Within r²SCAN, Al₃Au₄La₂Si (space group No. 115) is found to have a wavelength at the reflectance minimum of 630 nm and a minimum reflectance of the dip of 50 %.

LaPdSb₂ (space group No. 129) was studied in r²SCAN+rVV10, where its wavelength at the reflectance minimum equals 590 nm and its minimum reflectance of the dip equals 40 %.

Within r²SCAN, Fe₄HfP₁₂ (space group No. 204) is found to have a wavelength at the reflectance minimum of 550 nm and a minimum reflectance of the dip of 45 %.

Within r²SCAN, SrMgZn17 (space group R3m) is found to have a wavelength at the reflectance minimum of 740 nm and a minimum reflectance of the dip of 73 %.

Within r²SCAN, AsNiPu (space group No. 194) is found to have a wavelength at the reflectance minimum of 490 nm and a minimum reflectance of the dip of 41 %.

Ag₃Se₆SnY₂ (space group No. 12) was studied in r²SCAN, where its wavelength at the reflectance minimum equals 690 nm and its minimum reflectance of the dip equals 25 %.

Within r²SCAN, Cu₂La₃Mg (space group No. 123) is found to have a wavelength at the reflectance minimum of 560 nm and a minimum reflectance of the dip of 54 %.

AgInZr₄ (space group No. 65) was studied in r²SCAN, where its wavelength at the reflectance minimum equals 580 nm and its minimum reflectance of the dip equals 54 %.

Ag₂PdSc (space group No. 216) was studied in r²SCAN, where its wavelength at the reflectance minimum equals 600 nm and its minimum reflectance of the dip equals 18 %.

Within r²SCAN+rVV10, Ba₂IrNi₂ (space group No. 166) is found to have a wavelength at the reflectance minimum of 490 nm and a minimum reflectance of the dip of 44 %.

CaMn2Si2 (space group I4/mmm) was studied in r²SCAN, where its wavelength at the reflectance minimum equals 400 nm and its minimum reflectance of the dip equals 41 %.

Within r²SCAN+rVV10, CsAmSe2 (space group R-3m) is found to have a wavelength at the reflectance minimum of 420 nm and a minimum reflectance of the dip of 15 %.

Within r²SCAN, Al₈Ir₂Ti (space group No. 71) is found to have a wavelength at the reflectance minimum of 520 nm and a minimum reflectance of the dip of 45 %.

Within r²SCAN, Co₄Ti₅V (space group No. 123) is found to have a wavelength at the reflectance minimum of 630 nm and a minimum reflectance of the dip of 49 %.

Within r²SCAN, Cu₂Ga₄Sc₃ (space group No. 12) is found to have a wavelength at the reflectance minimum of 410 nm and a minimum reflectance of the dip of 43 %.

Within r²SCAN+rVV10, HfTe₂ (space group No. 186) is found to have a wavelength at the reflectance minimum of 450 nm and a minimum reflectance of the dip of 22 %.

Within r²SCAN, CMgSc₂Zr (space group No. 123) is found to have a wavelength at the reflectance minimum of 410 nm and a minimum reflectance of the dip of 43 %.

IrPd₂Sc₃ (space group No. 65) was studied in r²SCAN, where its wavelength at the reflectance minimum equals 420 nm and its minimum reflectance of the dip equals 26 %.

Al₄GaRh (space group No. 141) was studied in r²SCAN, where its wavelength at the reflectance minimum equals 580 nm and its minimum reflectance of the dip equals 43 %.

S₄Te₂Zr₃ (space group No. 156) was studied in r²SCAN+rVV10, where its wavelength at the reflectance minimum equals 520 nm and its minimum reflectance of the dip equals 28 %.

HfMg₄ (space group No. 139) was studied in r²SCAN, where its wavelength at the reflectance minimum equals 630 nm and its minimum reflectance of the dip equals 66 %.

IrMnRuSi (space group No. 216) was studied in r²SCAN, where its wavelength at the reflectance minimum equals 440 nm and its minimum reflectance of the dip equals 46 %.

AlBi₂Hf₃Zr₃ (space group No. 189) was studied in r²SCAN, where its wavelength at the reflectance minimum equals 470 nm and its minimum reflectance of the dip equals 41 %.

Within r²SCAN, Pd₂ZnZr₂ (space group No. 127) is found to have a wavelength at the reflectance minimum of 620 nm and a minimum reflectance of the dip of 49 %.

Ba₂S₃Y (space group No. 12) was studied in r²SCAN+rVV10, where its wavelength at the reflectance minimum equals 670 nm and its minimum reflectance of the dip equals 1 %.

Within r²SCAN, Co₂ITb₂ (space group No. 194) is found to have a wavelength at the reflectance minimum of 660 nm and a minimum reflectance of the dip of 41 %.

Within r²SCAN, Au₃Ba₂Sn₆ (space group No. 189) is found to have a wavelength at the reflectance minimum of 520 nm and a minimum reflectance of the dip of 55 %.

Within r²SCAN, Ni₂S₃ (space group No. 167) is found to have a wavelength at the reflectance minimum of 670 nm and a minimum reflectance of the dip of 51 %.

Mg₂₃Y₆Zn (space group No. 225) was studied in r²SCAN, where its wavelength at the reflectance minimum equals 690 nm and its minimum reflectance of the dip equals 64 %.

Within r²SCAN, IrNiTa (space group No. 12) is found to have a wavelength at the reflectance minimum of 480 nm and a minimum reflectance of the dip of 51 %.

Within r²SCAN, Al₃Ir₂NiZr₃ (space group No. 189) is found to have a wavelength at the reflectance minimum of 610 nm and a minimum reflectance of the dip of 53 %.

NaCl-type BiPu was studied in r²SCAN+rVV10, where its wavelength at the reflectance minimum equals 510 nm and its minimum reflectance of the dip equals 33 %.